Crystal	Space group	Functional	Result
C2H3CdCl2N3S	No. 14	r²SCAN+rVV10	Cd–Cl nearest-neighbor distance 2.63 Å
Rb2NaCu2F7	I4/mmm	r²SCAN+U	Cu–F nearest-neighbor distance 1.88 Å; Na–F nearest-neighbor distance 2.73 Å; Rb–F nearest-neighbor distance 2.84 Å
SnZn2BaGe	No. 107	r2SCAN	Zn–Ge nearest-neighbor distance 2.65 Å; Sn–Ge nearest-neighbor distance 2.74 Å; Ba–Zn nearest-neighbor distance 3.50 Å
Al2TaSc	No. 47	r2SCAN	dNN(Al–Al) 2.73 Å; Ta–Al nearest-neighbor distance 2.86 Å; dNN(Sc–Sc) 2.92 Å